Simulation summary

formula; symmetry; system; functional; result
PdRu3Zr2Si3; Amm2; -; r2SCAN-L; density of states within about 0.2 eV of the Fermi level 0.677 states/eV per atom
Cd4NaP3(11-20); R-3m; 8.6 Å film; sX-LDA; ionization potential 4.94 eV